{"compound": "CsBaSr2Mg7Al9N16 (100) surface", "space_group": "P1", "method": "r²SCAN", "remark": "may be polar", "γ_surf [J/m2]": 1.43}